Calculated properties

Task: estimate the HSE12 result for Mo4S7Te (space group No. 156).
Answer: theoretical width of the largest electronic gap close to EF 0.712 eV and theoretical E_LUMO − E_HOMO 0.712 eV

Q: What does GW (G₀W₀@PBEsol) give for a neutral sulfur interstitial in CaSb2S4 (space group No. 1) (28-atom host supercell)?
A: The theoretical width of the largest electronic gap close to EF is 1.626 eV and the theoretical E_LUMO − E_HOMO is 1.626 eV.